Calculated properties

We ran rev-vdW-DF2//r²SCAN+rVV10 on the removal of one surface atom as GeCl(g) on Ge(110), with one H on each top Ge atom, after replacing 4.4 H per nm² by Cl (1.36 nm² cell) (remark: not checked against measurements; an upper bound) and found that its removal energy (at the easiest site found, with any ligands taken from the surface) is 3.67 eV. We ran HSE06 on interstitial Pd in stibnite Sb2S3 (space group Pnma) (with the pure elements as reservoirs) (remark: a lower state may be missing; a hybrid suits this metal reservoir poorly; not checked against measurements) and found that its formation energy with Fermi level in mid gap is 0.23 eV, its most stable charge with Fermi level in mid gap is 0.00 e, its formation energy with Fermi level at valence band top (charge +4) is -1.77 eV, its formation energy with Fermi level at valence band top (charge +2) is -1.26 eV, its formation energy with Fermi level at valence band top (charge 0) is 0.23 eV and its formation energy with Fermi level at valence band top (charge -2) is 2.65 eV. We ran r²SCAN+rVV10 on a single N atom on free-standing monolayer 1H-MoS$_{2}$ with two S vacancies, one per face, as close together as possible (at the penetration transition state) (remark: bonds of the sheet break open) and found that its net spin moment is 1 μB. When (0001)-oriented wurtzite Al$_{0.67}$Sc$_{0.33}$N between short-circuited titanium-terminated TiN(111) electrodes (8 cation planes thick, ordered alloy with zigzag chains of the rarer cation, rock-salt TiN strained to fit the film, abrupt single-domain model, with Pt in place of the metal of the electrode's first plane at its top interface, polarized away from the top interface, at the interface that the polarization points away from) is calculated with r²SCAN+rVV10 (remark: not checked against measurements; the electrode is strained by up to 5.6%; an electrode reconstructed), the areal density of contacts from the film's Al to the electrode's Pt is 10.9 per nm², the shortest length of contacts from the film's Al to the electrode's Pt is 2.80 Å and the mean length of contacts from the film's Al to the electrode's Pt is 2.90 Å. We ran r²SCAN on the (111) face of magnesium oxide (MgO) (space group Fm-3m) (one face of a slab cut with steps, 17.0 Å thick, lateral cell 5.93 by 5.93 Å, included angle 60°, Mg lying 1.68 Å under that face's outermost atom) (remark: may depend on the slab's thickness) and found that its Bader charge is 1.68 e and its shortest Mg-O distance is 1.949 Å. We ran rev-vdW-DF2 on Ni(dmap)2 adsorbed on Ni/Si-terminated NiSi(111) (dmap: 1-dimethylamino-2-propoxide) (remark: some starts fell apart, so it may be short-lived) and found that its net Bader charge on the adsorbate is -1.61 e and its work function change on adsorption (one adsorbate per 1.54 nm²) is -1.28 eV. When a Zn atom (bonded to 4 O; 3.57 Å from the defect) at an O vacancy holding one H (charge +1; as H on metal; the missing O was bonded to 4 In and 1 Zn; nearest metals Zn at 2.1 Å, In at 2.3 Å, In at 2.3 Å, In at 2.5 Å and In at 2.7 Å) in amorphous In-Zn-O with In:Zn = 2:1 is calculated with LAK on r²SCAN geometries (remark: such values missed their lab check; a learned potential made the glass), the quadrupole coupling C_Q of ⁶⁷Zn is -25.9 MHz. We ran HISS on a carbon-on-oxygen substitution in rutile tin dioxide (spin-polarized, total moment 1 μB at charge state +3 and 0 μB at charge state +2) (remark: it has rearranged away from the named sites; the same atoms are lower as another defect; a lower electronic state was found; such values missed their lab check) and found that its vertical photoionization energy (electron release from charge +2) is 3.89 eV and its vertical emission energy if radiative (hole capture at charge +2) is 0.16 eV. We ran PBEsol on the band of the O-H stretch of weakly hydrogen-bonded OH bonded to Si (the higher in wavenumber of 2 such; one mode per cell) at the reacting site before the step O-HfBr3* + NH3 → O-HfBr2(NH2)* + HBr (earlier: HfBr4 binds at O-H and loses Br as HBr) on Q³ α-cristobalite SiO$_{2}$(101) surface (4.9 SiOH nm⁻²) (in-plane cell area of 1.6 nm²) (remark: not checked against measurements; rough, from few k-points) and found that its infrared intensity (per cell, summed over both in-plane directions) is 440 km/mol. When a free-standing 1.31 nm thick (0001) film of TaSi2 (space group P6222) (6 atomic layers) is calculated with RPBE on rescaled r²SCAN geometries (remark: this method missed its lab check on elements' work functions), the work function is 4.11 eV. When the reaction Hf(OCH3)* + 3 F* → Hf vacancy + HfF3(OCH3)(g) at a top Hf atom (originally bonded to 6 F) on (-111) surface of HfF$_{4}$ (surface area of 1.78 nm² per cell) is calculated with ωB97M-V//r²SCAN+rVV10 (remark: not checked against measurements), the desorption energy of the etch product is 3.24 eV. When Ce-doped In$_{2}$O$_{3}$ (Ia-3, 6.25% of In sites substituted, 1.9×10²¹ cm⁻³) (charge-neutral periodic doping, site bonded to 6 oxygen atoms, cell fixed to the undoped r2SCAN lattice, dopant site symmetry 2, no spin-orbit interaction) is calculated with r²SCAN (remark: not checked against measurements; another form is close in energy, and other methods may prefer it; the band is ill-defined, so it's taken as rigid; dopant states pin the Fermi level, so the carrier count is an estimate), the Fermi level above the conduction band edge is 1.007 eV. We ran r²SCAN on an In atom (bonded to 6 O; 2.69 Å from the defect) at an O vacancy (charge +2; the missing O was bonded to 4 In; nearest metals In at 2.2 Å, In at 2.4 Å, In at 2.7 Å, In at 2.8 Å and In at 3.5 Å) in amorphous multicomponent oxide with In, Ga and Zn cations in a mole ratio of 10:1:1 (remark: such values missed their lab check, which had only other elements; a learned potential made the glass) and found that its quadrupole coupling C_Q of ¹¹⁵In is -132 MHz and its field-gradient asymmetry η is 0.51. When initially bare diamond(100), with symmetric dimers (2×1), after adsorbing 4.0 HCl per nm² (1.01 nm² cell) is calculated with HSE06//r²SCAN+rVV10 (remark: r2SCAN+rVV10 missed its lab check on level shifts; r2SCAN+rVV10's magnetism here may be an artefact), the shift of the vacuum level from the unmodified surface (against the potential deep in the slab) is -0.31 eV. When an isolated Mn adatom at the A-type step (square microfacet) of Hf(0001) is calculated with RPBE (remark: the same calculation in r2SCAN+rVV10 missed its lab check on metal adatoms; functionals disagree on its spin; the slab's magnetism may be an artefact), the adsorption energy at the step's foot, from the free atom (negative if bound) is -3.167 eV. We ran rev-vdW-DF2 on the band of the symmetric Rh-Si stretch of Si bonded to three Rh (one mode per cell) at the reacting site after the step SiH3* → SiH2* + H* (earlier: SiH4 dissociates at its bond to H) on bare Rh(111) (1.0 nm² cell) (remark: such values missed their lab check in r2SCAN+rVV10; two H had left the Si atom beforehand, which the equation doesn't show; the product may have lower forms) and found that its harmonic wavenumber is 375 cm-1.